Sb2Te3 in P-3m1; optB88-vdW; calculated minimum vertical band gap 0.239 eV
Fe6Ga in R-3m, (0001) surface, film 11.4 angstroms in thickness; r2SCAN; surface energy per unit area 2.9 J/m^2
LiBeN in P21/c, (001) surface, film 7.1 angstroms in thickness; HSE06; E_vac − E_VBM 5.6 eV
Hf3ZrIn3 in P63/m, (0001) surface, film 5.0 angstroms in thickness; PBEsol; WF 4.0 eV
Ru3PtGeSi3, (110)-oriented film, thickness ~11 Å, Pb replacing the outermost Si atoms; HISS; calculated Eg 0.0 eV
Mg2AuAg in Fm-3m, Mg-site Cd (Cd_Mg), substitution level 1/16; r2SCAN+SOC; electronic density of states near the Fermi level (within about 0.4 eV) 0.265 states/eV per atom
BaSrGe2 in Pmc21, (010) surface, 6.3 Å film; v2-sregTM; electronic density of states near the Fermi level (within about 0.2 eV) 0.419 states/eV per atom
LuAgTe2 in P-421m, (100) surface, film 13.7 angstroms in thickness; r2SCAN; calculated Eg 1.2 eV